Computed values

ωB97X-D3(BJ) predicts that gaseous AsH3 (name: arsine) has an As–H distance (center to ligand) of 1.516 angstrom and an angle between two As–H bonds of 93 degrees. PBE0-D3(BJ) gives gaseous AsH2(iBu) an As-H bond distance, center to ligand of 1.520 angstrom, an As-C bond distance, center to ligand of 1.980 angstrom, an IAO charge on the central As of 0.18 e and a Bader charge of the central As atom of 0.80 e. ωB97X-D3(BJ) predicts that gaseous AsH2Cl⁺ (doublet, cation of: chloroarsine) has an As–H distance (center to ligand) of 1.503 angstrom, an As–Cl distance of 2.056 angstrom, a Cl–As–H angle of 108 degrees and an angle between two As–H bonds of 112 degrees. ωB97X-D3(BJ) gives gaseous AsH(OMe) (name: hydrido(methoxo)arsenic) an As–H distance (center to ligand) of 1.534 angstrom, an As–O distance of 1.776 angstrom and a H–As–O angle of 96 degrees.